DFT results

We ran r2SCAN on orthorhombic Cu1 Pt5 (space group Cmmm, No. 65) and found that its incompressibility is 255 GPa.
When hexagonal Ba4 Ir2 O9 (space group P-62m, No. 189) is calculated with r2SCAN, the incompressibility is 87 GPa.
We ran r2SCAN+U on monoclinic As2 Co1 Mn1 O6 (space group C2/c, No. 15) and found that its incompressibility is 61 GPa.
When orthorhombic As2 Cu2 Th1 (space group Pnma, No. 62) is calculated with r2SCAN, the incompressibility is 111 GPa.
When tetragonal Cu2 In1 Zr2 (space group P4_2/mnm, No. 136) is calculated with r2SCAN, the incompressibility is 123 GPa.
When triclinic Nb2 O11 Sb4 (space group P-1, No. 2) is calculated with r2SCAN, the incompressibility is 47 GPa.
When tetragonal Ca1 Cu6 Ge2 (space group I4/mmm, No. 139) is calculated with r2SCAN+rVV10, the incompressibility is 111 GPa.
When pyrargyrite (Ag3SbS3) is calculated with r2SCAN, the incompressibility is 30 GPa.
When orthorhombic Bi1 Hf48 Mg15 N16 (space group Fmm2, No. 42) is calculated with r2SCAN, the incompressibility is 124 GPa.
When monoclinic In3 Sb1 Te3 (space group Cm, No. 8) is calculated with r2SCAN+rVV10, the incompressibility is 27 GPa.
When hexagonal Ag3 Ca2 Mg1 (space group P6_3/mmc, No. 194) is calculated with r2SCAN, the incompressibility is 50 GPa.
When AgMo6Se8 (space group R-3) is calculated with r2SCAN, the incompressibility is 53 GPa.
When Sc2Mn12Si7 (space group P-6) is calculated with r2SCAN, the incompressibility is 88 GPa.
We ran r2SCAN on monoclinic In1 Nb5 (space group C2/m, No. 12) and found that its incompressibility is 161 GPa.
We ran r2SCAN+rVV10 on tetragonal Cu1 Rh2 Ti1 (space group P4/mmm, No. 123) and found that its incompressibility is 228 GPa.
When orthorhombic Na5 O4 Y1 (space group Pmmn, No. 59) is calculated with r2SCAN+rVV10, the incompressibility is 53 GPa.
When stannite-type Cu2CdSnSe4 is calculated with PBEsol, the incompressibility is 63 GPa.
We ran r2SCAN on orthorhombic Al1 Hf1 Mo1 (space group Cmcm, No. 63) and found that its incompressibility is 160 GPa.
When monoclinic Ho1 O7 P2 Rb1 (space group P2_1/c, No. 14) is calculated with r2SCAN+rVV10, the incompressibility is 40 GPa.
When monoclinic K1 Na1 O3 Ti1 (space group C2/c, No. 15) is calculated with r2SCAN+rVV10, the incompressibility is 71 GPa.
When cubic Ta3 Ti1 (space group Fm-3m, No. 225) is calculated with r2SCAN, the incompressibility is 168 GPa.
We ran r2SCAN on monoclinic CsDy(C2O4)(SO4)·H2O (space group P2_1/c, No. 14) and found that its incompressibility is 36 GPa.
We ran r2SCAN on trigonal C1 Nb1 Ta1 (space group P3m1, No. 156) and found that its incompressibility is 252 GPa.
When tetragonal Co3 Ga2 (space group P4/mmm, No. 123) is calculated with r2SCAN, the incompressibility is 182 GPa.